Calculated properties

Formula; Case; Theory; Remark; E(pre-reaction complex) − E(surface) − E(gas-phase reactant) [eV]; net energy change from isolated reactants to isolated products [eV]; Reaction energy at the best site found, after byproduct desorption and relative to the separated reactants [eV]; net energy change for adsorption plus surface reaction, starting from separated reactants and excluding product desorption [eV]; Energy of desorption of the volatile reaction product [eV]
(101)-oriented alpha-cristobalite SiO₂ with a silanol number of 4.9 OH/nm2 (all single silanols); "reaction O-Sn(NMe2)3* + N2H4 → O-Sn(NMe2)2(NHNH2)* + HNMe2 (co-reactant's ligand exchange; following O-H* + Sn(NMe2)4 → O-Sn(NMe2)3* + HNMe2; the grafted Sn is bonded to one O of the surface), simulation cell of area 1.63 nm²"; rev-vdW-DF2//r2SCAN+rVV10; not checked against measurements; -0.82; -0.09; -0.20; -0.77; 0.68